First-principles data

BEEF-vdW on rev-vdW-DF2 geometries gives an ordered monolayer of the phosphonic acid C6H2F5O3P (R-PO(OH)2 → RPO3H* + H*, R = pentafluorophenyl, H* on a surface anion) on bare monoclinic HfO2(001) (3.79 molecules per nm², 2 per cell) (remark: this kind of calculation missed its lab check; such changes were mostly too negative; the surface may rebuild to a lower form; protons moved, so the layer isn't quite the equation's product; includes a rearrangement of the surface) a work function change upon coating (vacuum level shift, no band bending) of -0.39 eV.
r2SCAN+rVV10 predicts that the reaction O-H* + AsCl3 → O-AsCl2* + HCl (first ligand exchange) on α-cristobalite SiO2(101) with 4.9 single silanols per nm² (1.63 nm² cell) has a computed thin-slab band gap including surface states before the reaction of 6.71 eV, a computed transition-state bandgap of the thin slab with surface states included of 3.36 eV and a computed electronic gap of the thin slab model with its surface states following the reaction and release of any volatile product of 5.38 eV.